{"compound": "Au6TiY", "space_group": "#25", "method": "PBEsol", "elastic Debye temperature θ_D [K]": 219.3}
{"compound": "Tl3Pu", "space_group": "#221", "method": "PET-OMat-S (machine-learned potential)", "elastic Debye temperature θ_D [K]": 136.6}
{"compound": "Sn3Ag2Ni2", "space_group": "#38", "method": "PBEsol", "elastic Debye temperature θ_D [K]": 214.6}
{"compound": "Ni", "space_group": "#225", "method": "r2SCAN", "elastic Debye temperature θ_D [K]": 510.9, "expt.": "Debye temperature = 450 K (low-temperature value)"}